Simulation summary

SiO2 on (001) silicon (model 2), Si atom (bonded to 1 O at 1.65 Å and 3 Si at 2.33 to 2.50 Å; 2.5 Å from the defect's centre; 2.4 Å into the Si from the interface) at interstitial H (charge -1; at the interface) in a stack / HSE06 ΔSCF (remark: atoms' shifts narrowly missed their lab check; one small model of the interface; the frozen core made Si's shifts 12% too large in test molecules) / core-level Si 2p binding-energy shift (relative to the mean line inside the Si without the defect) -0.27 eV
diamond cubic silicon, Zn-H pair (Zn_Si–H_i), charge -1, atom: Si with 1 Zn at 2.31 Å and 3 Si at 2.33 to 2.34 Å, 2.3 Å from the defect / PBEsol ΔSCF on r2SCAN geometries (remark: such values missed their lab check; one k-point can split like atoms by about 0.3 eV; the frozen core may make Si's shifts 10 to 20% too large) / core-level Si 2p binding-energy shift (relative to the perfect crystal) -0.88 eV
model 3 of the polar SiO2/4H-SiC interfaces, Si atom (bonded to 4 O at 1.59 to 1.62 Å; 4.3 Å into the amorphous SiO2 from the interface at the Si face (0001) of 4H-SiC) in a stack / r2SCAN ΔSCF on HSE06 geometries (remark: atoms' shifts narrowly missed their lab check; one small model of the interface; the frozen core made Si's shifts 12% too large in test molecules; includes this model's interface dipole) / core-level Si 2p binding-energy shift (relative to the mean line inside the 4H-SiC) 2.68 eV
HZO (HfZrO4) (Pc, no. 7), Ga-Si pair (Ga_Hf–Si_Hf), polar orthorhombic phase, Hf and Zr in alternate (001) planes, charge -1, atom: Si with 4 O at 1.64 to 1.69 Å, part of the defect / PBEsol ΔSCF on r2SCAN geometries (remark: such values missed their lab check; the frozen core may make Si's shifts 10 to 20% too large) / core-level Si 2p binding-energy shift (relative to Si on Hf's site at charge 0) -0.37 eV
SiO2 over Si3N4, Si atom (bonded to 2 O at 1.61 to 1.65 Å and 2 N at 1.71 to 1.73 Å; 0.8 Å into the amorphous SiO2 from the interface) in a stack / r2SCAN ΔSCF on HSE06 geometries (remark: atoms' shifts narrowly missed their lab check; one small model of the interface; the frozen core made Si's shifts 12% too large in test molecules; includes this model's interface dipole) / core-level Si 2p binding-energy shift (relative to the mean line inside the amorphous Si3N4) 0.97 eV